Computed values

r²SCAN predicts that the recoil ejection of O from the surface of initially bare W(110), then modified (added O: 1.2 per nm²) (kick along the outward normal to the O atom, which has 3 O-W bonds to the surface and is outermost, 0.85 nm² cell at 0 K) has a mean length of its O-W bonds to the surface (before the kick) of 2.05 Å, an initial Bader charge of the O recoil atom of -1.07 e and a pre-recoil average Bader net charge of the tungsten atoms bonded to it of 0.27 e.